Calculated properties

formula  space group  case  method  energy of formation [eV/atom]  observed
Ga$_{2}$TiS$_{5}$  #63  -  r2SCAN+rVV10  -1.02  -
AlTaO$_{4}$  #88  -  PBEsol  -2.95  -
InAlTeSe  R3m  -  optB86b-vdW  -0.43  -
ZrTaV2Se6  P63  -  r2SCAN+rVV10  -1.16  -
K$_{2}$I$_{3}$Cl  #166  -  r²SCAN  -1.25  -
InAlO$_{3}$  #12  -  r2SCAN+rVV10  -2.59  -
BaMnTaO$_{5}$  #55  -  r2SCAN+U  -2.89  -
Ba2CaC6O6N6  R-3  -  r²SCAN  -1.38  -
Mo$_{3}$PN$_{4}$  #160  -  r2SCAN+rVV10  -0.61  -
Sr$_{2}$Ge$_{2}$Si  #132  -  r²SCAN  -0.58  -
Zn  I4/mmm  -  r2SCAN+rVV10  0.03  -
trirutile Ta$_{2}$VO$_{6}$  -  -  r2SCAN+U  -3.03  -
ZnGeAsP  #24  -  r2SCAN+rVV10  -0.24  -
Mn8Si  Cmcm  -  r²SCAN  -0.08  -
CaNiScO$_{4}$  #14  -  r2SCAN+U  -2.69  -
Mn$_{2}$MoF$_{7}$  #9  -  r2SCAN+U  -2.83  -
TiWN$_{2}$  #76  -  r²SCAN  -1.19  -
Mn$_{3}$CoSb$_{5}$  #12  -  r2SCAN+rVV10  -0.11  -
Ga$_{4}$Al$_{10}$O$_{17}$  #166  -  r²SCAN  -2.74  -
α-LaB$_{3}$O$_{6}$  -  -  r2SCAN+rVV10  -3.02  -
PdHfO$_{4}$  #29  -  r²SCAN  -2.09  -
Pt$_{3}$GeSe$_{5}$  #8  -  r2SCAN+rVV10  -0.48  -
Zr$_{3}$MoN$_{6}$  #11  -  r²SCAN  -1.33  -
WO$_{2}$  #194  spin-restricted  r²SCAN  -2.06  WO2 (P21/c): formation enthalpy -570 kJ/mol (298 K)
AuInHfO$_{5}$  #4  -  r2SCAN+rVV10  -2.08  -
MgSc$_{2}$WTe$_{6}$  #1  -  r2SCAN+rVV10  -0.84  -
PtMoO$_{5}$  #2  -  r2SCAN+rVV10  -1.46  -
Mn$_{4}$Ir$_{2}$AlB$_{2}$  #65  -  r²SCAN  -0.50  -
In$_{2}$WO$_{5}$  #14  -  r²SCAN  -1.92  -
Cu2MoO5  I41/a  -  r2SCANh  -1.39  -
Ca2MgO3  P21/m  -  r²SCAN  -3.05  -
CaAuAs  #194  -  r2SCAN+rVV10  -0.98  -